PdRhTe2 (P-3m1) by r2SCAN meta-GGA => cell volume per atom 21.0 Å³/atom
RbBa3NbO6 (R-3c) by HSE06 hybrid DFT => theoretical E_g^dir 4.84 eV
BaZr6Pb (Cmcm) by r2SCAN meta-GGA => E_form -0.13 eV atom⁻¹
RbAcS2 (R-3m) by r2SCAN+rVV10 => minimum interband spacing to the next-higher band over near-edge electron states 2.10 eV, lightest principal electron mass 0.58 m_e, m*_e along the heaviest axis 0.63 m_e, energy of the lowest opposite-spin conduction state above the conduction band minimum 0.00 eV, splitting between the lowest and next conduction bands at the conduction band minimum 2.61 eV, minimum VB1–VB2 splitting over states near the VBM 0.00 eV
Mg3Mo3O8 (P21) by r2SCAN+U => mass density 4.98 g/cm^3, decomposition energy ΔE_d (compound minus competing phases) 17 meV atom⁻¹
Cu5Mo4O12 (C2/m) by r2SCAN meta-GGA => mass density 5.45 g/cm^3, decomposition energy ΔE_d (compound minus competing phases) 115 meV atom⁻¹, E_coh per atom 5.09 eV atom⁻¹, total DOS at the Fermi energy 0.30 per eV per atom
Sr2CePtO6 (P21/c) by r2SCAN+U => cell volume per atom 14.1 Å³/atom
TiTaTe4 (P2/m) by r2SCAN+D4 => bulk modulus K 29 GPa
Rb2HgSe2 (I4/mmm) by r2SCAN+rVV10 => magnetization M 0.00 μB/atom
Gd8Y4Al17Si3O45N3 (P1) by r2SCAN meta-GGA => E_form -3.37 eV atom⁻¹
TaCo (R-3m) by r2SCAN meta-GGA => modulus of elasticity in shear 101 GPa, Young's modulus 259 GPa
Ba24AuIn16P31 (P1) by HSEsol => cell volume per atom 29.3 Å³/atom